Computed values

Crystal, Case, Method, Remark, Result
underdense amorphous InGaZnO4 of density 5.53 g/cm³, "O atom (bonded to 1 In, 1 Ga and 1 Zn; 2.78 Å from the defect) at an O vacancy holding two H (charge 0; as two H on metals; the missing O was bonded to 1 In and 2 Ga; nearest metals Ga at 1.6 Å, In at 2.2 Å, Ga at 2.5 Å, Zn at 2.9 Å and Ga at 3.6 Å)", r²SCAN, not checked against measurements; a learned potential made the glass; with the core hole its sign may differ, "O 1s binding energy shift in the initial-state approximation, relative to the O mean in the pristine film -0.44 eV; initial-state ΔBE(O 1s) vs. the same atom without the defect -0.31 eV"
a-SiO2 slab with 4.1 surface OH per nm², "reaction Mo(CO)6 → Mo(CO)5* + CO at a full inhibitor layer of butyltrihydroxysilane (bound by Si(nBu)(OH)3 + H* → SiC4H11O2* + H2O; 2.8 per nm²), less one molecule per cell,, 1.45 nm² cell", r2SCAN+rVV10, an unconfirmed saddle; one patch of a glass that a learned potential made; the slab has a lower form, Mo–O distance of the forming or breaking bond in the activated complex 2.78 Å; Mo–C distance of the forming or breaking bond in the activated complex 2.95 Å